a Si dangling bond with three C back-bonds where N replaces the Si, near a SiO2/4H-SiC(11-20) interface (site 0.8 Å into 4H-SiC from slab interface 2) was studied in HSE06 (remark: one site in one model; shallow levels aren't counted), where its stable charge with the Fermi level at the VBM of 4H-SiC equals 1 e and its stable charge with the Fermi level at the CBM of 4H-SiC equals 0.00 e.